DFT results

TiNi4Al5 (P4/mmm) was studied in PET-OMat-S (machine-learned potential), where its formation energy from the elements equals -0.6 eV/atom.